First-principles data

Ru(0001) (clean surface), MoCl5 adsorbed on a full inhibitor layer of butanethiol (bound by BuSH → C4H9S* + ½ H2; 5.7 per nm²), surface cell area 1.57 nm²; r2SCAN+rVV10 (remark: the adsorbed precursor is ionized, so this holds only at about one per cell); d(Cl_mol···H_inh), shortest 2.72 angstrom; h(Mo) of the precursor above the uppermost heavy atom of the unperturbed layer 2.6 angstrom; adsorbate net charge from Bader analysis -0.69 e